Relaxed structures from a DFT study of O on Si's site at the perfect 60° dislocation in Si (Fd-3m)

They can include metastable forms and reference structures, such as a clean host or a free molecule. Learned potentials proposed many of the starting structures, and made any amorphous part.

The defect in the dipole's cell (OSi575, charge -2), relaxed in r2SCAN:
576
Lattice="18.2425 -18.9558 -1.0481 21.6862 18.9558 0.6063 0 0 15.3992" pbc="T T T"
Si 23.927 -0.359 -0.249
Si 22.135 -3.528 -0.056
Si 17.627 -2.759 -0.07
Si 19.845 -16.197 0.016
Si 22.121 -15.384 0.024
Si 20.068 -6.704 0.042
Si 22.282 -5.894 0.036
Si 15.477 -3.599 0.002
Si 24.35 -2.695 -0.044
Si 15.51 -15.435 0.078
Si 15.658 -13.085 0.14
Si 22.294 -13.016 0.071
Si 17.864 -12.245 0.091
Si 24.562 -12.244 0.107
Si 17.907 -9.885 0.105
Si 24.614 -9.846 0.101
Si 20.118 -9.068 0.078
Si 13.502 -6.84 0.146
Si 26.87 -6.598 0.102
Si 15.643 -5.953 0.084
Si 11.288 -3.187 0.141
Si 29.142 -3.215 0.101
Si 13.547 -9.159 0.178
Si 26.864 -9.036 0.153
Si 29.115 -5.698 0.159
Si 11.348 -9.892 0.346
Si 10.88 -0.937 0.326
Si 31.585 -2.642 0.396
Si 9.123 -6.156 0.48
Si 38.805 -0.432 0.529
Si 6.907 -6.801 0.599
Si 9.131 -3.866 0.587
Si 32.393 -0.376 0.607
Si 34.615 0.392 0.586
Si 34.975 2.734 0.748
Si 4.969 -2.741 0.758
Si 30.816 3.85 0.94
Si 33.04 6.757 0.893
Si 5.419 -0.404 0.972
Si 7.694 0.317 1.037
Si 1.143 0.421 0.981
Si 30.822 6.131 1.015
Si 8.397 2.627 1.132
Si 28.603 9.843 1.131
Si 29.258 0.802 1.199
Si 28.697 3.044 1.259
Si 10.834 3.296 1.335
Si 10.841 5.753 1.289
Si 26.477 6.736 1.273
Si 13.086 9.068 1.307
Si 26.417 9.074 1.274
Si 24.292 13.066 1.347
Si 17.673 5.91 1.423
Si 24.298 5.952 1.381
Si 13.09 6.641 1.351
Si 19.885 6.709 1.418
Si 19.832 9.071 1.396
Si 15.34 9.859 1.371
Si 22.043 9.879 1.369
Si 15.39 12.25 1.379
Si 22.085 12.237 1.396
Si 17.658 13.014 1.418
Si 24.437 15.42 1.422
Si 15.617 2.725 1.483
Si 22.306 2.753 1.52
Si 17.826 3.546 1.498
Si 24.442 3.612 1.472
Si 17.83 15.378 1.477
Si 20.104 16.188 1.485
Si 16.109 0.388 1.649
Si 13.97 -0.46 1.667
Si 20.578 -0.401 1.69
Si 27.271 -0.287 1.681
Si 22.769 0.42 1.673
Si 20.957 -2.747 1.849
Si 18.769 -3.558 1.868
Si 25.566 -3.482 1.916
Si 14.371 -2.811 1.921
Si 16.552 -16.244 1.985
Si 18.782 -15.394 1.955
Si 18.952 -13.035 2.006
Si 21.186 -12.223 1.997
Si 21.236 -9.856 2.003
Si 16.811 -9.095 2.037
Si 23.471 -9.061 2.016
Si 16.749 -6.741 2.008
Si 23.436 -6.681 1.974
Si 18.935 -5.918 1.96
Si 25.67 -5.864 2.007
Si 12.358 -3.911 2.046
Si 27.809 -2.603 1.972
Si 14.603 -12.266 2.077
Si 14.627 -9.928 2.099
Si 27.98 -9.9 2.099
Si 30.234 -6.594 2.12
Si 12.435 -6.194 2.123
Si 10.242 -9.171 2.309
Si 32.527 -5.894 2.259
Si 32.665 -3.519 2.318
Si 10.228 -6.87 2.368
Si 34.999 -2.773 2.371
Si 31.3 0.676 2.416
Si 5.859 -5.969 2.548
Si 8.111 -2.954 2.548
Si 35.573 -0.456 2.504
Si 37.814 0.375 2.492
Si 5.921 -3.637 2.649
Si 34.002 3.611 2.701
Si 10.834 -0.902 2.773
Si 31.801 2.938 2.797
Si 34.084 5.941 2.789
Si 2.184 -0.395 2.908
Si 4.463 0.418 2.942
Si 8.554 -0.667 2.956
Si 4.961 2.753 2.998
Si 29.729 6.825 2.984
Si 29.7 9.126 3.04
Si 7.299 3.48 3.059
Si 7.428 5.873 3.089
Si 27.578 5.995 3.2
Si 9.71 6.617 3.189
Si 11.962 9.923 3.209
Si 25.322 9.904 3.195
Si 25.342 12.24 3.246
Si 12.14 2.625 3.315
Si 27.685 3.658 3.293
Si 14.279 5.878 3.296
Si 21.009 5.918 3.346
Si 16.514 6.689 3.334
Si 23.191 6.739 3.304
Si 16.477 9.066 3.305
Si 23.135 9.088 3.287
Si 18.714 9.856 3.321
Si 18.765 12.221 3.34
Si 21 13.031 3.332
Si 18.988 2.749 3.444
Si 25.572 2.797 3.382
Si 14.386 3.494 3.372
Si 21.17 3.56 3.424
Si 21.174 15.388 3.398
Si 23.412 16.226 3.376
Si 12.68 0.303 3.493
Si 17.232 -0.42 3.61
Si 23.963 -0.382 3.632
Si 19.402 0.404 3.589
Si 26.141 0.493 3.614
Si 15.491 -3.602 3.845
Si 22.123 -3.542 3.797
Si 17.639 -2.764 3.783
Si 24.341 -2.729 3.811
Si 19.844 -16.195 3.872
Si 15.505 -15.439 3.923
Si 22.116 -15.38 3.876
Si 22.288 -13.017 3.922
Si 17.864 -12.25 3.942
Si 20.115 -9.076 3.927
Si 20.062 -6.711 3.89
Si 15.646 -5.957 3.939
Si 22.275 -5.909 3.886
Si 11.212 -3.003 3.856
Si 15.657 -13.084 3.984
Si 24.555 -12.249 3.956
Si 17.905 -9.889 3.956
Si 24.604 -9.858 3.951
Si 26.857 -9.059 4.008
Si 13.517 -6.877 4.049
Si 26.85 -6.635 3.959
Si 29.1 -5.751 4.024
Si 29.1 -3.302 3.969
Si 13.555 -9.188 4.058
Si 11.348 -9.912 4.202
Si 31.529 -2.656 4.218
Si 9.132 -6.101 4.321
Si 32.152 -0.339 4.325
Si 6.916 -6.759 4.447
Si 9.124 -3.8 4.414
Si 38.833 -0.444 4.403
Si 34.471 0.392 4.388
Si 4.995 -2.746 4.625
Si 34.967 2.723 4.591
Si 33.035 6.734 4.749
Si 1.14 0.424 4.837
Si 30.83 3.777 4.792
Si 5.515 -0.418 4.866
Si 30.819 6.076 4.87
Si 7.862 0.293 4.975
Si 8.427 2.631 4.993
Si 28.602 9.887 4.986
Si 10.845 5.757 5.143
Si 26.442 6.829 5.089
Si 26.401 9.145 5.105
Si 10.848 3.303 5.194
Si 24.302 5.944 5.215
Si 13.092 6.644 5.201
Si 13.085 9.07 5.157
Si 19.831 9.072 5.246
Si 15.342 9.851 5.226
Si 22.041 9.888 5.217
Si 15.394 12.236 5.236
Si 22.085 12.245 5.247
Si 24.301 13.055 5.2
Si 15.601 2.725 5.328
Si 28.736 2.961 5.28
Si 17.815 3.54 5.345
Si 24.455 3.589 5.292
Si 17.667 5.908 5.271
Si 19.88 6.708 5.266
Si 17.66 13.004 5.272
Si 17.837 15.364 5.334
Si 24.453 15.415 5.282
Si 20.106 16.181 5.338
Si 22.305 2.755 5.353
Si 13.839 -0.504 5.487
Si 20.562 -0.408 5.525
Si 16.008 0.376 5.478
Si 22.73 0.414 5.5
Si 27.266 -0.313 5.635
Si 18.766 -3.567 5.723
Si 20.949 -2.755 5.701
Si 16.537 -16.244 5.836
Si 18.773 -15.401 5.81
Si 23.426 -6.693 5.828
Si 18.936 -5.926 5.813
Si 12.288 -3.744 5.809
Si 25.55 -3.497 5.776
Si 14.375 -2.814 5.758
Si 27.797 -2.631 5.839
Si 18.946 -13.041 5.861
Si 14.613 -12.286 5.934
Si 21.181 -12.231 5.852
Si 21.229 -9.863 5.856
Si 16.812 -9.098 5.889
Si 23.466 -9.072 5.869
Si 16.753 -6.743 5.861
Si 12.388 -6.07 5.94
Si 25.66 -5.878 5.864
Si 14.64 -9.959 5.961
Si 27.979 -9.906 5.955
Si 30.232 -6.609 5.981
Si 32.52 -5.885 6.101
Si 32.65 -3.502 6.148
Si 10.246 -9.154 6.15
Si 10.22 -6.849 6.208
Si 34.987 -2.77 6.211
Si 35.497 -0.442 6.31
Si 37.768 0.377 6.322
Si 31.396 0.639 6.3
Si 5.875 -5.961 6.412
Si 8.172 -2.952 6.425
Si 29.111 0.875 6.392
Si 5.965 -3.626 6.517
Si 34.024 3.607 6.557
Si 34.091 5.936 6.643
Si 31.833 2.928 6.663
Si 2.159 -0.395 6.752
Si 4.421 0.428 6.759
Si 4.958 2.756 6.843
Si 29.719 6.837 6.819
Si 8.755 -0.724 6.916
Si 7.298 3.492 6.902
Si 7.425 5.878 6.936
Si 29.705 9.138 6.878
Si 27.509 6.164 7.028
Si 9.71 6.617 7.041
Si 27.58 3.882 7.076
Si 14.276 5.873 7.15
Si 23.189 6.744 7.135
Si 23.135 9.093 7.129
Si 11.963 9.915 7.065
Si 25.328 9.901 7.066
Si 25.355 12.241 7.107
Si 12.143 2.594 7.174
Si 25.558 2.802 7.218
Si 14.383 3.484 7.226
Si 21.008 5.918 7.191
Si 16.512 6.684 7.188
Si 16.475 9.062 7.16
Si 18.712 9.854 7.174
Si 18.762 12.219 7.196
Si 20.997 13.027 7.186
Si 23.398 16.224 7.221
Si 18.984 2.748 7.285
Si 21.165 3.558 7.261
Si 21.166 15.384 7.254
Si 17.216 -0.42 7.426
Si 12.745 0.276 7.419
Si 19.391 0.401 7.419
Si 25.959 0.451 7.448
Si 23.821 -0.394 7.474
Si 17.627 -2.762 7.629
Si 19.839 -16.203 7.725
Si 22.116 -15.39 7.73
Si 20.055 -6.718 7.746
Si 22.266 -5.916 7.74
Si 15.477 -3.601 7.702
Si 22.11 -3.551 7.65
Si 24.318 -2.728 7.662
Si 15.499 -15.449 7.788
Si 15.651 -13.097 7.847
Si 22.288 -13.024 7.775
Si 17.856 -12.254 7.797
Si 24.556 -12.255 7.81
Si 17.899 -9.895 7.81
Si 24.604 -9.862 7.805
Si 20.109 -9.081 7.781
Si 13.501 -6.843 7.846
Si 26.849 -6.635 7.813
Si 15.643 -5.955 7.785
Si 29.1 -3.294 7.828
Si 11.29 -3.185 7.842
Si 13.546 -9.162 7.88
Si 26.855 -9.06 7.861
Si 29.098 -5.746 7.88
Si 11.346 -9.896 8.047
Si 10.883 -0.935 8.026
Si 31.54 -2.651 8.066
Si 9.123 -6.151 8.185
Si 32.226 -0.353 8.226
Si 6.908 -6.796 8.307
Si 9.133 -3.862 8.29
Si 38.776 -0.431 8.262
Si 34.501 0.378 8.266
Si 4.971 -2.742 8.46
Si 34.963 2.71 8.454
Si 30.804 3.822 8.62
Si 33.035 6.752 8.59
Si 5.423 -0.405 8.676
Si 7.697 0.317 8.739
Si 1.125 0.416 8.7
Si 30.818 6.109 8.708
Si 29.038 0.921 8.84
Si 8.398 2.627 8.834
Si 28.6 9.849 8.845
Si 28.63 3.169 8.989
Si 10.836 3.296 9.037
Si 10.841 5.753 8.991
Si 26.431 6.811 9.001
Si 13.085 9.069 9.013
Si 26.395 9.128 8.991
Si 24.295 13.06 9.048
Si 24.416 3.619 9.104
Si 17.673 5.909 9.122
Si 24.277 5.961 9.058
Si 13.09 6.642 9.053
Si 19.885 6.707 9.115
Si 19.833 9.069 9.095
Si 15.34 9.861 9.077
Si 22.044 9.878 9.068
Si 22.086 12.236 9.096
Si 15.387 12.254 9.088
Si 17.656 13.017 9.125
Si 24.44 15.415 9.123
Si 15.616 2.724 9.182
Si 22.283 2.757 9.199
Si 17.824 3.544 9.196
Si 17.822 15.383 9.189
Si 20.098 16.187 9.192
Si 16.112 0.386 9.348
Si 13.972 -0.462 9.366
Si 20.522 -0.409 9.393
Si 27.159 -0.273 9.403
Si 22.69 0.418 9.378
Si 18.759 -3.567 9.572
Si 25.552 -3.475 9.624
Si 14.371 -2.815 9.622
Si 20.943 -2.752 9.553
Si 16.534 -16.251 9.696
Si 18.769 -15.399 9.661
Si 18.947 -13.04 9.71
Si 21.182 -12.227 9.7
Si 21.233 -9.859 9.706
Si 16.799 -9.106 9.741
Si 23.469 -9.062 9.719
Si 16.741 -6.752 9.712
Si 23.431 -6.683 9.678
Si 18.926 -5.927 9.664
Si 25.663 -5.86 9.712
Si 12.357 -3.916 9.746
Si 27.789 -2.58 9.68
Si 14.58 -12.284 9.78
Si 14.613 -9.945 9.802
Si 27.979 -9.903 9.808
Si 30.229 -6.596 9.838
Si 12.432 -6.201 9.824
Si 10.236 -9.183 10.01
Si 32.515 -5.871 9.961
Si 32.634 -3.483 10.014
Si 31.124 0.666 10.038
Si 10.226 -6.878 10.07
Si 34.969 -2.761 10.075
Si 35.426 -0.427 10.233
Si 37.721 0.378 10.208
Si 5.858 -5.966 10.254
Si 8.112 -2.952 10.251
Si 5.922 -3.635 10.352
Si 33.954 3.579 10.395
Si 10.838 -0.903 10.473
Si 31.746 2.879 10.484
Si 34.057 5.909 10.486
Si 2.187 -0.399 10.612
Si 4.466 0.418 10.644
Si 8.559 -0.666 10.658
Si 4.963 2.752 10.7
Si 29.718 6.791 10.685
Si 29.701 9.101 10.744
Si 7.301 3.48 10.762
Si 7.428 5.872 10.793
Si 27.537 6.048 10.91
Si 9.711 6.615 10.894
Si 11.962 9.921 10.919
Si 25.313 9.918 10.922
Si 12.143 2.625 11.016
Si 25.504 2.852 11.025
Si 27.617 3.726 11.006
Si 14.282 5.877 10.998
Si 21.003 5.918 11.046
Si 16.517 6.687 11.036
Si 23.186 6.734 11
Si 16.479 9.066 11.007
Si 23.132 9.085 10.987
Si 18.716 9.853 11.022
Si 18.766 12.219 11.041
Si 25.339 12.25 10.96
Si 21.002 13.026 11.034
Si 18.985 2.746 11.143
Si 14.39 3.493 11.073
Si 21.166 3.561 11.119
Si 21.175 15.384 11.1
Si 23.413 16.221 11.077
Si 12.684 0.302 11.194
Si 17.219 -0.427 11.318
Si 23.879 -0.364 11.324
Si 19.385 0.4 11.303
Si 26.005 0.558 11.272
Si 15.48 -3.617 11.548
Si 22.124 -3.532 11.502
Si 17.628 -2.773 11.487
Si 24.336 -2.692 11.512
Si 19.846 -16.195 11.569
Si 15.473 -15.445 11.625
Si 22.117 -15.377 11.576
Si 22.292 -13.012 11.622
Si 17.855 -12.253 11.643
Si 20.114 -9.073 11.629
Si 20.064 -6.708 11.594
Si 15.628 -5.979 11.641
Si 22.278 -5.897 11.589
Si 11.213 -3.006 11.556
Si 15.644 -13.09 11.684
Si 24.557 -12.242 11.658
Si 17.903 -9.891 11.657
Si 24.609 -9.848 11.653
Si 26.857 -9.045 11.712
Si 13.497 -6.91 11.75
Si 26.854 -6.614 11.662
Si 29.091 -5.723 11.733
Si 29.094 -3.261 11.673
Si 13.517 -9.232 11.758
Si 11.303 -9.986 11.898
Si 31.49 -2.627 11.924
Si 9.131 -6.104 12.021
Si 6.917 -6.766 12.147
Si 9.125 -3.802 12.114
Si 38.811 -0.44 12.086
Si 31.84 -0.263 12.128
Si 34.284 0.417 12.142
Si 4.995 -2.743 12.325
Si 34.921 2.719 12.297
Si 32.955 6.636 12.444
Si 1.127 0.426 12.527
Si 30.653 3.537 12.489
Si 5.523 -0.417 12.564
Si 30.729 5.9 12.56
Si 7.867 0.295 12.675
Si 8.431 2.632 12.694
Si 28.602 9.878 12.685
Si 28.519 2.562 12.842
Si 10.848 5.756 12.845
Si 26.44 6.824 12.824
Si 26.401 9.142 12.827
Si 10.851 3.303 12.894
Si 24.293 5.95 12.921
Si 13.095 6.642 12.903
Si 13.087 9.068 12.86
Si 19.832 9.068 12.948
Si 15.341 9.858 12.924
Si 22.043 9.879 12.921
Si 15.391 12.248 12.932
Si 22.087 12.237 12.949
Si 24.299 13.058 12.91
Si 15.605 2.723 13.031
Si 17.821 3.538 13.05
Si 24.442 3.601 12.991
Si 17.67 5.905 12.974
Si 19.883 6.705 12.971
Si 17.659 13.009 12.969
Si 17.828 15.37 13.028
Si 24.454 15.416 12.986
Si 20.1 16.182 13.034
Si 22.297 2.765 13.056
Si 13.837 -0.508 13.191
Si 20.558 -0.404 13.242
Si 27.413 0.208 13.17
Si 16.005 0.373 13.186
Si 22.722 0.428 13.22
Si 18.766 -3.567 13.424
Si 20.949 -2.749 13.404
Si 16.537 -16.24 13.526
Si 18.775 -15.393 13.502
Si 21.192 -12.211 13.549
Si 23.471 -6.626 13.526
Si 18.934 -5.925 13.512
Si 12.284 -3.752 13.509
Si 25.64 -3.324 13.465
Si 14.371 -2.819 13.459
Si 27.914 -2.306 13.499
Si 18.954 -13.031 13.556
Si 14.595 -12.295 13.63
Si 21.25 -9.837 13.554
Si 16.804 -9.102 13.587
Si 23.491 -9.025 13.567
Si 16.75 -6.746 13.56
Si 12.381 -6.081 13.638
Si 25.717 -5.763 13.558
Si 14.63 -9.967 13.658
Si 27.982 -9.899 13.653
Si 30.235 -6.597 13.675
Si 10.236 -9.177 13.844
Si 32.522 -5.87 13.797
Si 32.647 -3.483 13.843
Si 10.215 -6.867 13.903
Si 34.985 -2.762 13.906
Si 35.476 -0.43 13.98
Si 37.759 0.382 14.003
Si 5.875 -5.96 14.108
Si 8.172 -2.952 14.123
Si 5.965 -3.626 14.215
Si 31.232 0.638 14.309
Si 33.976 3.593 14.257
Si 34.069 5.92 14.341
Si 2.164 -0.393 14.436
Si 31.771 2.92 14.391
Si 4.424 0.431 14.45
Si 4.962 2.758 14.539
Si 29.719 6.793 14.502
Si 8.755 -0.725 14.616
Si 7.301 3.495 14.6
Si 7.428 5.882 14.635
Si 29.7 9.104 14.567
Si 27.627 3.695 14.717
Si 27.55 6.018 14.694
Si 9.711 6.622 14.74
Si 14.277 5.87 14.85
Si 23.139 9.086 14.837
Si 11.965 9.922 14.763
Si 25.33 9.898 14.779
Si 25.356 12.239 14.815
Si 12.144 2.593 14.874
Si 14.385 3.483 14.927
Si 21.013 5.917 14.9
Si 16.512 6.683 14.886
Si 23.197 6.735 14.854
Si 16.476 9.062 14.856
Si 18.712 9.852 14.872
Si 18.762 12.217 14.89
Si 20.996 13.025 14.883
Si 21.166 15.382 14.946
Si 23.397 16.228 14.918
O 29.693 0.463 14.995
Si 18.994 2.749 14.994
Si 25.523 2.839 14.955
Si 21.179 3.559 14.977
Si 17.221 -0.417 15.134
Si 12.742 0.274 15.119
Si 19.399 0.403 15.134
Si 26.078 0.539 15.115
